DFT results

At the HSE06-D3(BJ)//r2SCAN+rVV10 level, the reaction aniline → NHPh* + H* (by N-H scission, opening one of the surface's Si-O bonds) on SiO2(101) (α-cristobalite, OCH3 coverage 4.9 nm⁻²) (1.63 nm² surface unit cell) (remark: r2SCAN+rVV10 missed its lab check on barriers) shows an Ea from the adsorbed state of 2.22 eV and a transition-state level, with the zero of energy at the separated reactants of 1.57 eV. According to r2SCAN+rVV10, the etch step (*Si)GeH2F + HCl(g) → *SiH + GeH2ClF(g) (HCl breaking the last Ge-Si back bond) on H-terminated Si(111) (one H per surface Si atom) (1.15 nm² supercell) (remark: this method missed its lab check on barriers) has an energy barrier from the adsorbed reactants to the transition state of 1.48 eV, a transition-state energy minus the sum of the isolated reactant energies of 1.17 eV and an Ea,rev (from adsorbed products) of 1.62 eV.